DFT results

BiCoO3 (No. 62) was studied in r²SCAN+U, where its EFG tensor eigenvalue Vzz for Bi equals -19.6 ×10²¹ V/m², its asymmetry parameter η of the Bi EFG tensor equals 0.72, its magnitude of the Bi quadrupole coupling constant equals 200 MHz, its highest nuclear quadrupole resonance frequency of bismuth equals 31.8 MHz, its EFG tensor eigenvalue Vzz for Co equals 12.9 ×10²¹ V/m² and its asymmetry parameter η of the Co EFG tensor equals 0.22. Ca2In3Sn (Pmm2) was studied in r²SCAN, where its volume per atom equals 27 Å^3/atom.